Relaxed structures from a DFT study of In on B's site at the As core of the 30° Shockley partial in BAs (F-43m)

They can include metastable forms and reference structures, such as a clean host or a free molecule. Learned potentials proposed many of the starting structures, and made any amorphous part.

The defect in the dipole's cell (As288B287In), relaxed in r2SCAN:
576
Lattice="18.0959 -16.6167 0.8433 17.1672 16.6167 -0.6945 0 0 13.5337" pbc="T T T"
As 10.587 8.004 -0.265
B 24.258 8.635 -0.213
B 12.551 8.669 -0.167
B 14.591 3.103 -0.054
As 14.531 5.176 -0.112
As 20.4 5.178 -0.092
B 16.486 5.865 -0.09
B 22.338 5.875 -0.138
As 16.466 7.937 -0.104
As 22.319 7.935 -0.148
B 18.42 8.622 -0.1
As 12.558 10.741 -0.147
As 18.423 10.691 -0.077
B 14.531 11.41 -0.085
B 20.373 11.374 -0.096
As 18.516 2.413 -0.018
B 20.448 3.11 -0.045
As 20.393 13.441 -0.04
As 14.574 13.48 -0.017
B 16.546 14.17 0.007
As 16.669 -0.354 0.09
B 12.809 0.324 0.082
B 18.597 0.341 0.069
B 22.654 -2.402 0.223
As 10.915 -0.403 0.155
B 10.945 -2.484 0.254
As 24.705 -5.838 0.377
B 9.052 -5.303 0.399
As 9.053 -3.282 0.394
As 26.687 -3.011 0.421
As 7.09 -5.94 0.497
B 26.682 -5.122 0.47
B 5.165 -2.502 0.616
B 28.707 -2.37 0.774
As 5.203 -0.415 0.755
B 3.327 0.344 0.832
As 34.768 -0.354 0.97
B 32.853 0.354 1.017
As 3.482 2.434 1.033
B 5.46 3.1 1.082
As 5.584 5.195 1.141
As 28.852 -0.292 1.154
B 29.111 3.185 1.294
As 29.137 5.233 1.321
B 7.559 5.94 1.341
B 25.252 5.911 1.442
As 25.24 7.958 1.449
B 9.568 8.679 1.394
As 27.179 2.523 1.485
As 11.572 5.175 1.504
As 23.322 5.194 1.54
As 13.523 7.952 1.542
As 21.438 2.422 1.646
B 11.704 3.085 1.629
B 23.361 3.128 1.582
As 17.474 5.174 1.611
B 13.536 5.869 1.561
B 19.42 5.864 1.6
As 19.397 7.931 1.588
B 15.487 8.632 1.585
B 21.344 8.618 1.557
As 15.495 10.708 1.609
As 21.341 10.679 1.576
B 17.458 11.392 1.626
As 8.101 -0.565 1.749
B 21.534 0.352 1.729
As 15.589 2.41 1.668
B 17.529 3.104 1.662
As 17.494 13.465 1.688
B 19.451 14.156 1.679
B 17.737 -13.474 1.843
As 13.758 -0.368 1.809
As 19.604 -0.348 1.762
As 25.397 -0.291 1.752
B 15.686 0.339 1.774
As 9.847 2.242 1.773
As 15.782 -14.173 1.852
As 17.791 -11.402 1.904
B 19.753 -10.711 1.92
As 19.776 -8.636 1.946
B 15.865 -7.946 1.944
As 15.852 -5.879 1.933
B 17.797 -5.185 1.921
As 17.755 -3.115 1.873
B 13.844 -2.439 1.889
B 19.698 -2.419 1.87
B 9.96 0.22 1.882
B 13.912 -10.7 1.956
As 13.919 -8.64 1.975
B 21.739 -7.945 1.989
As 21.735 -5.866 1.972
B 11.949 -5.219 1.99
B 23.696 -5.161 2.036
As 11.92 -3.154 1.953
As 23.665 -3.084 1.965
B 25.619 -2.352 2.021
B 10.023 -7.982 2.076
As 10.016 -5.933 2.084
B 8.07 -2.573 2.078
As 25.673 -8.603 2.167
As 27.678 -5.84 2.21
B 6.12 -5.263 2.215
B 27.166 0.572 2.173
As 6.131 -3.214 2.254
B 29.667 -5.184 2.377
B 6.345 0.307 2.405
As 29.706 -3.106 2.451
B 31.709 -2.437 2.526
As 2.371 -0.367 2.504
B 0.455 0.349 2.552
As 31.9 -0.353 2.695
B 30.024 0.351 2.775
As 6.555 2.376 2.75
As 30.075 2.454 2.926
B 28.167 5.922 3.034
B 26.206 3.287 3.137
As 8.589 5.141 3.054
As 26.206 5.29 3.131
As 10.556 7.959 3.119
B 8.612 3.012 3.174
B 10.562 5.86 3.157
B 22.345 5.873 3.245
As 22.322 7.934 3.236
B 12.531 8.642 3.219
B 24.267 8.622 3.172
As 12.544 10.727 3.24
As 12.687 2.4 3.347
As 24.326 2.459 3.278
B 20.456 3.108 3.336
As 14.536 5.177 3.276
As 20.406 5.177 3.29
B 16.489 5.867 3.295
As 16.469 7.939 3.28
B 18.424 8.626 3.284
As 18.429 10.697 3.305
B 14.52 11.401 3.303
B 20.383 11.382 3.286
As 20.415 13.454 3.339
B 18.619 0.342 3.447
B 24.361 0.371 3.391
As 18.523 2.413 3.365
B 14.618 3.102 3.354
As 14.562 13.476 3.373
B 16.535 14.166 3.397
As 18.673 -14.176 3.533
As 16.688 -0.354 3.47
As 22.477 -0.333 3.459
B 12.764 0.32 3.497
B 14.841 -13.465 3.572
B 20.633 -13.476 3.563
As 14.876 -11.398 3.626
As 20.722 -11.402 3.615
B 16.826 -10.707 3.607
As 16.84 -8.637 3.63
B 18.794 -7.946 3.634
As 18.784 -5.874 3.622
B 14.871 -5.194 3.625
B 20.737 -5.182 3.644
As 14.832 -3.126 3.582
As 20.695 -3.111 3.588
B 16.767 -2.425 3.554
B 22.64 -2.401 3.611
As 10.844 -0.45 3.601
B 22.704 -10.722 3.671
As 11.004 -8.652 3.743
As 22.728 -8.632 3.698
B 12.945 -7.955 3.678
As 12.934 -5.896 3.671
B 10.944 -2.495 3.667
B 24.692 -7.911 3.813
As 24.704 -5.829 3.771
B 9.028 -5.244 3.791
As 9.018 -3.178 3.792
As 26.701 -3.024 3.799
As 7.09 -5.94 3.883
B 26.687 -5.126 3.854
B 5.205 -2.483 3.988
B 27.227 0.568 3.997
B 28.734 -2.387 4.136
As 5.339 -0.395 4.098
B 3.409 0.339 4.178
As 34.741 -0.357 4.381
As 28.983 -0.316 4.415
B 32.82 0.352 4.432
As 3.549 2.427 4.375
B 5.555 3.104 4.44
As 5.598 5.188 4.525
B 29.128 3.194 4.643
As 27.21 2.515 4.715
As 29.142 5.237 4.694
B 7.584 5.856 4.695
B 9.565 8.668 4.775
As 9.628 2.353 4.939
As 11.565 5.166 4.886
As 23.32 5.195 4.933
B 13.533 5.863 4.945
B 25.25 5.913 4.855
As 13.518 7.943 4.924
As 25.24 7.958 4.853
B 21.343 8.617 4.94
As 25.524 -0.276 5.012
As 21.435 2.423 5.038
B 11.612 3.081 4.964
B 17.542 3.105 5.05
B 23.357 3.131 4.973
As 17.478 5.175 4.995
B 19.422 5.865 4.982
As 19.398 7.931 4.97
B 15.485 8.628 4.967
As 15.496 10.703 4.99
As 21.339 10.677 4.96
B 17.46 11.39 5.007
B 15.703 0.338 5.148
B 21.515 0.352 5.138
As 15.608 2.411 5.057
As 17.501 13.463 5.066
B 19.461 14.158 5.054
As 15.77 -14.173 5.247
B 17.725 -13.473 5.237
As 13.782 -0.369 5.179
As 19.593 -0.349 5.165
As 17.788 -11.401 5.29
B 13.915 -10.697 5.334
B 19.752 -10.707 5.306
As 19.774 -8.632 5.332
B 15.865 -7.945 5.327
As 15.852 -5.879 5.317
B 17.797 -5.185 5.305
As 11.93 -3.169 5.339
As 17.754 -3.116 5.258
As 23.677 -3.069 5.346
B 13.851 -2.442 5.27
B 19.696 -2.42 5.257
B 9.805 0.287 5.262
As 13.921 -8.639 5.357
B 10.024 -7.985 5.45
B 21.74 -7.943 5.374
As 10.02 -5.939 5.449
As 21.739 -5.861 5.356
B 11.955 -5.228 5.374
B 23.701 -5.148 5.421
B 25.644 -2.338 5.385
As 25.692 -8.653 5.52
B 8.045 -2.569 5.548
As 27.673 -5.847 5.594
B 6.114 -5.265 5.601
As 6.116 -3.216 5.649
B 29.657 -5.184 5.766
As 29.691 -3.1 5.846
B 6.232 0.331 5.848
B 31.687 -2.433 5.918
As 8.035 -0.565 5.914
As 2.409 -0.364 5.859
B 0.491 0.348 5.912
As 31.799 -0.342 6.109
B 29.851 0.385 6.197
As 6.525 2.396 6.153
As 30.022 2.466 6.316
As 8.573 5.143 6.443
B 28.173 5.908 6.416
B 8.569 3.033 6.499
B 26.268 3.117 6.51
As 26.241 5.199 6.508
B 10.554 5.855 6.537
As 10.553 7.953 6.5
B 22.339 5.875 6.629
As 22.32 7.935 6.619
B 12.53 8.637 6.599
B 24.26 8.634 6.554
As 12.545 10.721 6.619
B 24.511 0.384 6.739
As 12.644 2.401 6.694
As 18.528 2.413 6.75
As 24.349 2.443 6.654
B 14.594 3.104 6.716
B 20.455 3.111 6.722
As 14.534 5.177 6.656
As 20.403 5.178 6.675
B 16.489 5.866 6.677
As 16.467 7.937 6.663
B 18.422 8.623 6.667
As 18.425 10.694 6.689
B 14.522 11.398 6.681
B 20.377 11.379 6.669
As 20.399 13.449 6.724
As 14.568 13.473 6.748
As 22.558 -0.33 6.82
B 18.602 0.341 6.836
B 16.542 14.165 6.772
As 18.701 -14.177 6.898
B 20.677 -13.48 6.919
B 16.764 -2.427 6.939
As 10.913 -0.398 6.927
As 16.675 -0.357 6.859
B 12.807 0.328 6.851
B 14.811 -13.471 6.959
As 14.866 -11.4 7.011
As 20.732 -11.405 6.991
B 16.819 -10.707 6.99
As 16.838 -8.637 7.014
B 18.791 -7.943 7.017
As 18.784 -5.871 7.005
B 14.869 -5.197 7.01
B 20.739 -5.178 7.026
As 14.831 -3.128 6.967
As 20.701 -3.104 6.969
B 10.946 -2.485 7.027
B 22.652 -2.396 6.99
B 22.71 -10.726 7.052
As 10.999 -8.654 7.127
As 22.731 -8.638 7.078
B 12.944 -7.964 7.063
As 12.932 -5.907 7.055
As 24.707 -5.845 7.144
B 24.704 -7.945 7.177
B 9.053 -5.308 7.168
B 26.681 -5.125 7.237
As 9.055 -3.288 7.165
As 26.686 -3.012 7.188
As 7.091 -5.942 7.263
B 5.174 -2.48 7.372
B 28.706 -2.372 7.541
As 5.221 -0.377 7.503
B 3.336 0.348 7.589
As 34.764 -0.358 7.733
B 32.85 0.353 7.781
As 3.531 2.433 7.764
B 5.543 3.11 7.837
As 28.851 -0.294 7.921
As 5.591 5.192 7.917
B 29.109 3.185 8.061
As 29.136 5.233 8.089
B 7.577 5.862 8.084
As 9.647 2.365 8.239
B 25.252 5.911 8.21
As 25.24 7.957 8.217
B 9.565 8.667 8.155
As 27.178 2.523 8.253
B 11.618 3.092 8.335
As 11.569 5.172 8.263
As 23.323 5.194 8.308
B 13.535 5.867 8.327
As 13.519 7.946 8.308
B 21.344 8.618 8.323
As 21.341 10.679 8.341
As 15.602 2.41 8.424
As 21.44 2.423 8.415
B 17.538 3.104 8.423
B 23.363 3.129 8.351
As 17.477 5.174 8.378
B 19.421 5.865 8.366
As 19.398 7.931 8.354
B 15.484 8.63 8.35
As 15.493 10.705 8.374
B 17.456 11.39 8.391
B 19.449 14.156 8.44
As 8.092 -0.57 8.516
As 19.605 -0.348 8.53
As 25.396 -0.29 8.519
B 15.689 0.338 8.538
B 21.535 0.353 8.497
As 17.492 13.464 8.451
As 15.777 -14.173 8.613
B 17.728 -13.473 8.599
As 17.756 -3.115 8.641
B 19.699 -2.419 8.637
As 13.76 -0.368 8.572
B 9.907 0.302 8.578
As 17.789 -11.401 8.667
B 13.911 -10.701 8.723
B 19.752 -10.708 8.681
As 13.92 -8.642 8.743
As 19.773 -8.633 8.71
B 15.864 -7.947 8.711
As 15.853 -5.88 8.701
As 21.734 -5.865 8.736
B 17.798 -5.185 8.689
As 11.926 -3.167 8.711
As 23.663 -3.082 8.728
B 13.846 -2.441 8.653
B 10.023 -7.984 8.844
B 21.737 -7.944 8.751
B 11.953 -5.228 8.752
B 23.694 -5.157 8.795
B 8.069 -2.577 8.847
B 25.618 -2.352 8.787
As 25.69 -8.65 8.902
As 10.018 -5.936 8.851
B 27.166 0.572 8.94
As 27.676 -5.849 8.973
B 6.119 -5.262 8.977
As 6.128 -3.213 9.012
B 29.664 -5.19 9.143
As 29.704 -3.11 9.216
B 6.335 0.305 9.176
B 31.708 -2.439 9.292
As 2.366 -0.367 9.259
B 0.451 0.348 9.309
As 31.9 -0.354 9.46
B 30.024 0.351 9.541
As 6.538 2.376 9.522
As 30.076 2.453 9.692
B 8.58 3.028 9.812
As 8.578 5.148 9.822
B 28.167 5.921 9.802
B 26.207 3.287 9.905
As 26.207 5.29 9.898
B 10.557 5.859 9.917
As 10.554 7.959 9.883
B 24.266 8.624 9.938
As 24.327 2.459 10.046
As 14.534 5.176 10.037
B 22.345 5.873 10.012
As 16.468 7.937 10.045
As 22.322 7.934 10.002
B 12.53 8.642 9.984
B 18.422 8.623 10.049
As 12.543 10.727 10.006
As 12.676 2.402 10.059
As 18.523 2.413 10.131
B 14.612 3.101 10.084
B 20.456 3.109 10.104
As 20.405 5.177 10.058
B 16.488 5.866 10.059
As 18.426 10.693 10.071
B 14.52 11.401 10.069
B 20.378 11.377 10.051
As 20.406 13.445 10.102
As 14.562 13.477 10.139
As 16.688 -0.354 10.236
As 22.477 -0.333 10.227
B 12.755 0.325 10.249
B 18.62 0.342 10.214
B 24.361 0.371 10.158
B 16.536 14.167 10.162
As 18.67 -14.176 10.273
B 14.841 -13.465 10.337
B 20.627 -13.473 10.284
As 14.833 -3.126 10.348
B 16.767 -2.425 10.32
As 10.832 -0.443 10.309
As 14.876 -11.398 10.393
As 20.718 -11.4 10.372
B 16.825 -10.707 10.372
B 22.699 -10.715 10.434
As 16.84 -8.637 10.397
B 12.945 -7.956 10.446
B 18.793 -7.945 10.4
As 12.935 -5.897 10.437
As 18.784 -5.874 10.389
B 14.872 -5.194 10.392
B 20.737 -5.182 10.41
As 20.695 -3.11 10.355
B 10.943 -2.495 10.397
B 22.64 -2.402 10.377
As 11.004 -8.653 10.511
As 22.725 -8.629 10.458
B 24.693 -7.915 10.544
As 24.704 -5.83 10.517
As 7.089 -5.938 10.648
B 9.028 -5.243 10.557
B 26.686 -5.126 10.614
As 9.018 -3.177 10.556
As 26.701 -3.023 10.563
B 5.19 -2.504 10.744
As 5.304 -0.431 10.843
B 27.227 0.567 10.764
B 28.735 -2.387 10.902
B 3.389 0.336 10.933
As 34.742 -0.356 11.144
As 3.486 2.432 11.098
B 5.449 3.11 11.148
As 28.985 -0.316 11.181
B 32.822 0.352 11.196
As 5.582 5.198 11.29
As 9.775 2.267 11.429
B 29.131 3.194 11.411
B 7.561 5.934 11.427
As 27.212 2.515 11.483
As 29.143 5.237 11.462
B 9.567 8.682 11.536
As 11.564 5.174 11.646
B 25.25 5.914 11.622
As 25.239 7.96 11.62
B 11.662 3.085 11.689
B 23.356 3.131 11.741
As 23.32 5.196 11.7
B 13.533 5.866 11.709
B 19.42 5.864 11.749
As 13.522 7.949 11.691
As 19.396 7.93 11.737
B 15.487 8.63 11.732
B 21.342 8.617 11.706
As 21.337 10.677 11.727
As 25.524 -0.276 11.779
As 15.592 2.41 11.81
As 21.433 2.423 11.806
B 17.531 3.104 11.81
As 17.475 5.174 11.76
As 15.498 10.705 11.757
B 17.46 11.39 11.773
As 17.5 13.464 11.833
B 19.46 14.156 11.821
As 13.774 -0.367 11.937
As 19.592 -0.349 11.932
B 15.696 0.339 11.909
B 21.515 0.351 11.905
As 15.775 -14.174 12.009
B 17.732 -13.473 11.994
As 17.753 -3.115 12.026
B 13.848 -2.439 12.032
B 19.695 -2.42 12.024
B 9.826 0.257 11.977
As 17.788 -11.401 12.054
B 13.916 -10.697 12.102
B 19.75 -10.709 12.069
As 13.921 -8.638 12.125
As 19.775 -8.633 12.096
B 15.866 -7.945 12.094
B 21.74 -7.941 12.137
As 15.852 -5.879 12.085
As 21.738 -5.861 12.121
B 11.952 -5.221 12.135
B 17.797 -5.185 12.073
As 11.925 -3.158 12.091
As 23.678 -3.073 12.109
B 10.024 -7.984 12.217
As 10.019 -5.937 12.215
B 23.703 -5.155 12.179
B 25.644 -2.34 12.151
As 25.676 -8.605 12.257
B 8.042 -2.556 12.313
As 27.675 -5.837 12.358
B 6.113 -5.263 12.367
As 6.112 -3.215 12.414
B 29.661 -5.178 12.532
As 29.693 -3.095 12.612
As 2.404 -0.365 12.626
B 6.146 0.251 12.598
B 31.691 -2.43 12.684
As 8.02 -0.542 12.67
B 0.488 0.349 12.679
As 6.187 2.287 12.845
As 31.802 -0.34 12.875
B 29.853 0.385 12.964
As 30.027 2.466 13.083
As 8.573 5.448 13.19
B 28.173 5.909 13.183
B 26.268 3.117 13.276
As 26.241 5.199 13.274
B 10.59 5.929 13.299
As 24.349 2.442 13.42
In 8.499 2.99 13.369
B 24.512 0.383 13.506
As 12.646 2.395 13.462
As 22.559 -0.333 13.587
As 18.694 -14.176 13.666
B 14.819 -13.471 13.726
B 20.663 -13.481 13.686
As 14.826 -3.125 13.732
As 20.702 -3.105 13.736
B 16.761 -2.425 13.705
As 14.868 -11.4 13.778
As 20.725 -11.405 13.757
B 16.821 -10.709 13.757
B 22.699 -10.719 13.817
As 16.839 -8.638 13.781
As 22.728 -8.632 13.844
B 12.942 -7.958 13.83
B 18.794 -7.945 13.785
As 12.928 -5.897 13.822
As 18.786 -5.873 13.772
B 14.867 -5.194 13.777
B 20.741 -5.179 13.793
As 10.998 -8.653 13.894
B 24.698 -7.932 13.943
